{"compound": "NbSe2", "space_group": "P63/mmc", "system": "sheet, 5 layers", "method": "PBE+D3(BJ)", "density of states within about 0.2 eV of the Fermi energy [states/eV per atom]": 0.906}
{"compound": "CaAu2Cd", "system": "(110) film, about 7 Å thick, with Mg for the outermost Ca", "method": "DFT (LDA)", "remark": "doubtful", "density of states within about 0.2 eV of the Fermi energy [states/eV per atom]": 0.352}
{"compound": "orthorhombic HfMoN2", "space_group": "Pnnm, orthorhombic", "system": "(100) surface, slab thickness = 5.0 Å", "method": "DFT-PBEsol", "density of states within about 0.2 eV of the Fermi energy [states/eV per atom]": 0.771}
{"compound": "rhombohedral TaSiC2", "space_group": "R3m, rhombohedral", "system": "(11-20) surface, slab thickness = 9.6 Å", "method": "DFT-PBE", "density of states within about 0.2 eV of the Fermi energy [states/eV per atom]": 0.250}